Simulation summary

Q: What does r2SCAN give for AlB2-type B2Ti?
A: The resistivity from phonons at 300 K (in the basal plane) is 6.306 μΩ cm, the resistivity from phonons at 300 K (along c) is 7.960 μΩ cm, the electron-phonon coupling constant λ is 0.119 and the electrons' mean free path at 300 K is 37.01 nm.
Experiment gives B2Ti (P6/mmm) a resistivity of 6.7 μΩ cm (single crystal, 298 K, 16.5 and 90 deg orientation to growth axis) and a resistivity of 6.5 μΩ cm (single crystal, along c, 293 K).

Q: What does PBEsol give for MgYAlGe2 [P3m1]?
A: The resistivity from phonons at 300 K (in the basal plane) is 30.55 μΩ cm, the resistivity from phonons at 300 K (along c) is 61.09 μΩ cm, the electron-phonon coupling constant λ is 0.204 and the electrons' mean free path at 300 K is 13.30 nm.

Q: What does r2SCAN give for tetragonal IrRu2W [P4/mmm]?
A: The resistivity from phonons at 300 K (in the basal plane) is 11.50 μΩ cm, the resistivity from phonons at 300 K (along c) is 12.05 μΩ cm, the electron-phonon coupling constant λ is 0.460 and the electrons' mean free path at 300 K is 8.128 nm.

Task: estimate the PBEsol result for Zr2AlN [R3m].
Answer: resistivity from phonons at 300 K (in the basal plane) 21.11 μΩ cm, resistivity from phonons at 300 K (along c) 42.02 μΩ cm, electron-phonon coupling constant λ 0.330 and electrons' mean free path at 300 K 6.928 nm

Q: What does r2SCAN give for hexagonal Ga3RhSi2Y3 [P-62m]?
A: The resistivity from phonons at 300 K (in the basal plane) is 38.92 μΩ cm, the resistivity from phonons at 300 K (along c) is 30.99 μΩ cm, the electron-phonon coupling constant λ is 0.257 and the electrons' mean free path at 300 K is 10.28 nm.

Task: estimate the PBEsol result for trigonal C2TaTi [P-3m1].
Answer: resistivity from phonons at 300 K (in the basal plane) 24.51 μΩ cm, resistivity from phonons at 300 K (along c) 24.12 μΩ cm, electron-phonon coupling constant λ 0.551 and electrons' mean free path at 300 K 5.949 nm

Q: What does r2SCAN give for tetragonal CuInNi2 [P4/mmm]?
A: The resistivity from phonons at 300 K (in the basal plane) is 10.47 μΩ cm, the resistivity from phonons at 300 K (along c) is 5.090 μΩ cm, the electron-phonon coupling constant λ is 0.124 and the electrons' mean free path at 300 K is 20.98 nm.

Q: What does r2SCAN give for HfCuGa2 [P4/mmm] (on the lattice of TaCuGa2)?
A: The resistivity from phonons at 300 K (in the basal plane) is 12.64 μΩ cm, the resistivity from phonons at 300 K (along c) is 8.817 μΩ cm, the electron-phonon coupling constant λ is 0.267 and the electrons' mean free path at 300 K is 13.71 nm.